First-principles data

With r²SCAN, we obtain for the Zn2MgTe3(1 0 0) surface in Imm2 (4.4 Å slab) an ionization energy of 5.8 eV. Calculations on the lead diiodide(0 0 1) surface in P42/mnm (4.7 Å slab) with LDA yield an ionization energy of 6.3 eV. Calculations on the MoSnCdO6(11-20) surface in P312 (8.0 Å slab) with HSE06@PBE yield an ionization energy of 8.6 eV. With r²SCAN, we obtain for the ordered Mg0.5Zn0.5O(11-20) surface in P3m1 (8.2 Å slab) an ionization energy of 5.8 eV. Calculations on a two-dimensional crystal of 6H-cadmium diiodide in P-3m1 (1-layer slab) with HSE06+D3(BJ) yield an ionization energy of 7.0 eV. Calculations on a two-dimensional crystal of 1T-stannic selenide (1-layer slab) with LDA yield an ionization energy of 6.1 eV. Calculations on a two-dimensional crystal of Ga3SbTe6 with AM05 (remark: doubtful) yield an ionization energy of 4.6 eV. Calculations on the Cd4BeSe2Te3(0 1 0) surface in Cm (4.3 Å slab) with PBEsol yield an ionization energy of 5.6 eV. With PBEsol, we obtain for the AlGa2PSb2(11-20) surface in P3m1 (4.2 Å slab) an ionization energy of 5.2 eV. Calculations on the ordered Sn0.5Ge0.5O2(1 0 0) surface in I-4m2 (3.9 Å slab) with r²SCAN yield an ionization energy of 8.0 eV. Calculations on a sheet of WTe2 in R3m (2 layers) with PBE0@PBE (remark: doubtful) yield an ionization energy of 5.2 eV. Calculations on a two-dimensional crystal of GeTiO3 in R-3 (2-layer) with LDA yield an ionization energy of 5.6 eV. With r²SCAN, we obtain for the cubic barium dichloride(1 1 1) surface (12.5 Å slab) an ionization energy of 7.4 eV. Calculations on the ordered Sn0.5Si0.5O2(0 1 0) surface in Cmmm (13.0 Å slab) with HSE06@PBE yield an ionization energy of 8.6 eV. With PBEsol+D3, we obtain for a two-dimensional crystal of arsenic(III) selenide in C2/m (1-layer slab) an ionization energy of 5.0 eV. Calculations on the CdBaAsF(1 0 0) surface in P4/nmm (6.6 Å slab) with PBEsol yield an ionization energy of 3.6 eV. In the lab, MgO (Fm-3m) shows an ionisation energy of 6.7 eV (MIES). With HSE06@PBE, we obtain for the rock-salt magnesium monoxide(0 0 1) surface (4.2 Å slab) an ionization energy of 6.5 eV. Calculations on the ordered In0.5Ga0.5N(0 1 0) surface in Pmc21 (5.9 Å slab) with HSE06@PBE yield an ionization energy of 6.0 eV. With PBEsol, we obtain for the ordered InP0.8Sb0.2(11-20) surface in R3m (6.4 Å slab) an ionization energy of 5.1 eV. With HSE06, we obtain for the neutral germanium vacancy in a sheet of germanium disulphide (supercell of 36 atoms) an ionization energy of 6.6 eV. Calculations on a two-dimensional crystal of ordered In0.5Ga0.5S with LDA (remark: doubtful) yield an ionization energy of 6.7 eV. With HSE06, we obtain for the zinc-blende boron monophosphide(1 1 0) surface (16.0 Å slab) an ionization energy of 6.0 eV. With PBEsol, we obtain for the vacancy-ordered double perovskite caesium hafnium chloride(1 1 1) surface (11.9 Å slab) an ionization energy of 6.8 eV. With HSE06@PBE, we obtain for the PtK2C2(11-20) surface in P-3m1 (10.2 Å slab) an ionization energy of 3.0 eV.